{"formula": "RbNi₂GeO₇As", "sg": "R3̄, no. 148", "xc": "r2SCAN+U+rVV10", "largest atomic moment [μB]": 1.72, "magnetisation [T]": 0.00, "lead of parallel spins over the best other order [meV per magnetic atom]": -2}
{"formula": "Ti₉K₄Sb₆Te₆", "sg": "R3̄m, no. 166", "xc": "r2SCAN+rVV10", "remark": "the magnetic order is undecided", "largest atomic moment [μB]": 0.65, "magnetisation [T]": 0.02, "size of the spin polarisation at Fermi level [%]": 16, "lead of parallel spins over the best other order [meV per magnetic atom]": 0.0}
{"formula": "Mn3Pd6Bi", "sg": "C2/m", "xc": "DFT-r2SCAN", "largest atomic moment [μB]": 4.18, "lead of parallel spins over the best other order [meV per magnetic atom]": -125.6}
{"formula": "BaLa12", "sg": "P-3", "xc": "r2SCAN+rVV10", "largest atomic moment [μB]": 0.19, "magnetisation [T]": 0.00, "size of the spin polarisation at Fermi level [%]": 1, "lead of parallel spins over the best other order [meV per magnetic atom]": 31}